Simulation summary

Q: What does PBE0-D3(BJ)//ωB97X-D3(BJ) give for the gas-phase ion-pair formation e⁻ + Hf(OMe)4(SMe2) → Hf(OMe)4⁻ + Me2S⁺ + e⁻ (remark: not checked against measurements)?
A: The reaction threshold energy from thermochemistry at 0 K is 9.55 eV.

Task: estimate the LAK on r²SCAN geometries result for a Zn atom (bonded to 4 O; 2.97 Å from the defect) at interstitial H (charge +1; as a hydroxyl; nearest metals Zn at 2.4 Å, Zn at 2.5 Å, In at 2.7 Å, In at 2.7 Å and Zn at 3.0 Å) in non-crystalline In-Zn oxide of metal composition In:Zn = 1:2 (remark: such values missed their lab check; a learned potential made the glass; the sign means little, as η is near 1).
Answer: electric quadrupole interaction constant C_Q(⁶⁷Zn) -22.2 MHz

Q: What does ωB97X-D3(BJ) give for the reactant complex (RC) for the ligand-exchange reaction IrCl3 + SiH3N(CH3)2 → Ir(N(CH3)2)Cl2 + SiH3Cl in the gas phase (S = 1)?
A: The entropy difference ΔS vs. free reactants (298 K, 1 bar) is -199.4 J/(mol K), the additional inter-reactant Ir–Si bond distance is 2.32 Å, the MBO of the extra Ir–Si bond between the two reactants is 0.65, the additional inter-reactant Ir–H bond distance is 1.66 Å, the MBO of the extra Ir–H bond between the two reactants is 0.49 and the sum of Hirshfeld atomic charges Σq over the fragment from reactant 1 is -0.39 e.

Task: estimate the RPBE//rev-vdW-DF2 result for atomic H on N-precovered Ir(111) (3.7 N/nm²) (A = 1.61 nm²) (remark: the same calculation in rev-vdW-DF2 missed its lab check on clean surfaces).
Answer: formation energy relative to H2(g) -0.32 eV

Task: estimate the r²SCAN result for an O atom (bonded to 2 In and 1 Ga; 3.70 Å from the defect) at interstitial H (charge +1; as a hydroxyl; nearest metals Ga at 2.4 Å, In at 2.6 Å, Ga at 2.7 Å, In at 2.7 Å and Ga at 2.8 Å) in non-crystalline In-Ga oxide of metal composition In:Ga = 2:1 (remark: such values missed their lab check; a learned potential made the glass).
Answer: electric quadrupole coupling constant C_Q of the O-17 nucleus 5.96 MHz and EFG tensor asymmetry 0.07

Task: estimate the HISS + one-dimensional multiphonon theory with HSE06 coupling result for the complex formed by a vacancy on the Ga sublattice and a S atom occupying a N lattice site (VGa–SN) in wurtzite gallium(III) nitride (N↑ − N↓ equivalent to 2 μB at q = 0 and 1 μB at q = -1) (remark: from an extrapolated curve; other routes probably dominate; such values missed their lab check badly, and real capture can be far faster).
Answer: direct multiphonon hole capture cross-section at 300 K, charge state -1 3.2e-20 cm²

Task: estimate the optB88-vdW//rev-vdW-DF2 result for SiH2I2(ads) → SiH2I(ads) + I(ads) on NiSi2(111) (Si termination, Ni precoverage 15.6 nm⁻²) (A = 1.15 nm²) (remark: the same calculation in rev-vdW-DF2 missed its lab check on clean surfaces' barriers; an adsorbed state may be short-lived; it may split as it lands).
Answer: reaction barrier measured from the adsorbed reactant 0.07 eV

Q: What does rev-vdW-DF2 give for the reaction CH3C(CH2)CH2* → tmm* + H* on Al/Cu-terminated η2-CuAl(001) (axes b < c < a) (tmm: trimethylenemethane) (remark: not checked against measurements)?
A: The reaction energy at infinite separation of the adsorbed species is -0.26 eV.

Task: estimate the HSE06 result for the complex formed by a substitutional Be atom and a substitutional Al atom (BeC–AlC) in cubic diamond (carbon) (charge 0, spin 1/2, about Cs symmetry, nucleus: C with 3 C at 1.51 to 1.58 Å, 1 Be at 1.64 Å and 1 Al at 2.17 Å, 4.11 Å from the atom with the most spin).
Answer: A_iso(¹³C) 9.25 MHz, anisotropic ¹³C HFC A_aniso (A∥ = A_iso + 2A_aniso) 4.12 MHz, net spin within the atom's Voronoi cell 0.030 electrons, l = 0 projected spin population in the atom's PAW sphere 0.002 electrons and integrated p spin density inside the atomic PAW sphere 0.022 electrons

Q: What does B3LYP-D4/C-PCM give for the fourth transition state in the aqueous cleavage of the Si-N bond of Si(NHSiH3)(NH2)2-NHSiH3 (a cluster model of silicon nitride) by two HF (3 further explicit waters, etchant at 1 mol/L, its parts already together, associative path; at this point: H transfer)?
A: The distance between the central Si and the leaving N is 1.908 Å and the imaginary frequency magnitude is 757 cm^-1.

Q: What does r²SCAN ΔSCF on HSE06 geometries give for a Zr atom (bonded to 5 O at 2.03 to 2.14 Å; 2.1 Å from the defect's centre; 0.9 Å into the amorphous ZrO2 from the interface) at an O vacancy (charge 0; 1.9 Å into the amorphous ZrO2 from the interface) in a stack of a-ZrO2/a-Al2O3 stack (remark: atoms' shifts narrowly missed their lab check; one small model of the interface)?
A: The Zr 3d binding energy shift relative to the average inside the defect-free amorphous ZrO2 is -1.03 eV.

Task: estimate the PBEsol on r²SCAN geometries result for Re diffusion via vacancies in AlOs [Pm-3m, no. 221] (Al-site substitutional–vacancy pair, vacancy also on the Al site) (remark: the same calculation in r2SCAN missed its lab check).
Answer: activation energy of diffusion at a fixed vacancy concentration 4.99 eV

Q: What does r²SCAN give for a Ga atom (neighbours O at 1.82, 1.91 and 1.95 Å; H at 1.57 Å; nearest metal Zn at 2.97 Å; 1.57 Å from the defect) at an O vacancy with one H 2.7 Å away (charge -1; as H on metal; the missing O was bonded to 1 In, 1 Ga and 1 Zn; the metals nearest to the vacant site are Zn at 1.8 Å, In at 1.8 Å, In at 2.8 Å, In at 2.9 Å and Ga at 3.1 Å) in amorphous 4:2:3 indium-gallium-zinc oxide (remark: not checked against measurements; a learned potential made the glass; metals trap two of the electrons, and in HSE06 such forms are almost never as stable as charge +1; without the cell's charged background, about 0.2 eV higher per unit of positive charge; with the core hole its sign may differ)?
A: The Ga 1s binding energy shift in the initial-state approximation, relative to the Ga mean in the pristine film is 0.27 eV and the initial-state chemical shift of the Ga 1s XPS binding energy from the same atom's defect-free value is 0.23 eV.

Task: estimate the PBEsol ΔSCF on r²SCAN+rVV10 geometries result for a surface F atom (bonded to Sn of the adsorbate; 0.4 Å above the adsorbate-free surface's top heavy atom) beside reacted Sn(NMe2)4 (split into C6H18FN3Sn (with F from the slab, with no bond to the surface) and C2H6N (on Si)) on Si(100)-(2×1), with one F on each dimer atom (coverage 0.85 per nm²) (remark: its lab check passed, but had no case like this; other products may be lower).
Answer: EB(F 1s) (adsorbate-free surface E_vac = 0, calibrated to one experimental line) 689.92 eV

Q: What does transition-state theory with Eckart tunneling on r²SCAN-D4//ωB97X-D3(BJ) give for the exchange reaction Sn(CH3)4(g) + SiCl(CH3)3(g) → Sn(CH3)3Cl(g) + Si(CH3)4(g) (remark: not checked against measurements)?
A: The log₁₀ of the rate coefficient in cm³ molecule⁻¹ s⁻¹ at 100 °C in the high-pressure limit is -42.6, the log₁₀ of the rate coefficient in cm³ molecule⁻¹ s⁻¹ at 200 °C in the high-pressure limit is -36.7, the log₁₀ of the rate coefficient in cm³ molecule⁻¹ s⁻¹ at 300 °C in the high-pressure limit is -32.9 and the log₁₀ of the rate coefficient in cm³ molecule⁻¹ s⁻¹ at 400 °C in the high-pressure limit is -30.2.

Task: estimate the r²SCAN result for V at the coincidence interface of Ru(0001) with β-Si3N4(0001) (substituting on the most open Ru site, one solute atom per 1.58 nm², matched at 25:3 surface cells, rotated by 30°, Si3N4 strained by 2.6% and 2.6%) (remark: not checked against measurements; an idealized interface, with no sites tried inside the Si3N4).
Answer: impurity segregation energy with respect to the substitutional position in bulk Ru (negative = attractive) -0.34 eV